Calculated properties

| Compound | System | Theory | Remark | Energy relative to the polar form [meV per 8-atom cell] |
|---|---|---|---|---|
| ML NbOBr2 (structure type: NbOI2) | in a form that is antipolar, with alternate rows of cells reversed, on the polar form's lattice | DFT (PBEsol) | not checked against measurements | 0.7 |
| NbOI2-type phase of monolayer NbOI2 | at +2% biaxial strain, in a form with the cell's two metals shifted opposite ways, on the polar form's lattice | r²SCAN+rVV10 | not checked against measurements | 9.89 |
| an NbOI2-type monolayer of NbOCl2 | at +2% strain along the halogen-bridged axis with the other axis held, in a form with no polar shift, on the polar form's lattice | DFT-LDA | not checked against measurements | 2.33 |